Simulation summary

ordered ZnTe₀.₂₅S₀.₇₅ (space group R3m) was studied in DFT-r2SCAN, where its electron effective mass equals 0.18 electron masses.